First-principles data

When Ag3ICl2Br6 [C2/m, No. 12] is calculated with DFT (r2SCAN), the m_e* is 0.26 mₑ.

When a 2D sheet of LuOBr [R-3m, No. 166] (1 layer) is calculated with optB88-vdW, the hole effective mass m_h* harmonically averaged over directions is 1.229 mₑ.

When a neutral vacancy on the Ca sublattice (VCa) (site 2 of 2) in Ca2SnGeTe4 [P2/m, No. 10] (32-atom cell, from the pure elements) is calculated with PET-OMat-S (machine-learned potential), the defect formation energy is 3.57 eV.

We ran DFT (r2SCAN) on Au on the Ni site (AuNi) in L12 Ni3Fe (1 in 24) and found that its substitution energy is 0.87 eV.

We ran DFT (PBEsol) on Mg2GeO4 [Pbam] and found that its ΔE_f is -2.35 eV/atom.

Measurements on bulk In2O3 (cubic, Ia-3) find a band gap of 2.8 eV. When the rhombohedral In2O3(0001) surface (9.7 Å film) is calculated with WC, the calculated minimum direct band gap is 1.450 eV.

When a neutral vacancy on the vanadium sublattice (v_V) in V2Rh9Al [P4/mmm, No. 123] (48-atom cell) is calculated with HISS, the density of states N(E) averaged over approximately E_F ± 0.4 eV is 0.520 states/eV per atom.

We ran hybrid DFT (HSE06) on a neutral Ga-on-As antisite in Ga3AlP2As2 [Cmm2] (32-atom cell) (remark: doubtful: the moment doesn't fit the electron count, so bands are partly filled on this k-mesh) and found that its calculated widest gap in the density of states around E_F is 0.617 eV, its calculated energy of the lowest unoccupied state relative to the highest occupied state is 0.000 eV, its total magnetic moment per cell is 0.500 Bohr magnetons and its largest local magnetic moment (spin contribution) is 0.083 Bohr magnetons.

We ran hybrid DFT (HSE06) on a film with its surfaces parallel to the (110) planes of ZrTe (about 10 Å thick, with S for the outermost Te) and found that its vacuum work function is 3.46 eV.

We ran DFT (r2SCAN) on Sb on the Se site (SbSe) in CdHg3SeTe3 [R3m, No. 160] (1 in 4) and found that its substitution energy is 1.20 eV.

We ran DFT (PBEsol) on the CuMoO4-III(001) surface [P-1, No. 2] (17.4 Å film) (remark: not the ground state) and found that its calculated electronic band gap is 0.00 eV.

When CoNi2Cu [P4/mmm, No. 123] is calculated with DFT (r2SCAN), the magnetic moment is 0.77 μ_B/atom.

We ran DFT (PBEsol) on vanadium on the Cr site in BaCrO4 [Pnma, No. 62] (1 in 8) and found that its substitution energy is 0.61 eV.

When I on the S site (IS) in β-CuCNS [R3m, No. 160] (1 in 8) is calculated with TASK, the total magnetic moment per cell is 1.008 Bohr magnetons and the largest local magnetic moment (spin contribution) is 0.416 Bohr magnetons.

When a (001) film of LiCaAs (about 8 Å thick, with Cd for the outermost Ca) is calculated with hybrid DFT (HSE06), the calculated electronic band gap is 1.54 eV.

In the lab, undoped Mg3V2O8 (Cmce) shows an optical gap of 3.85 eV (fundamental absorption boundary, optical absorption). We ran DFT (r2SCAN) on Ir on the vanadium site (Ir_V) in Mg3V2O8 [Cmce, No. 64] (1 in 4) (remark: doubtful) and found that its calculated widest gap in the density of states around E_F is 1.692 eV.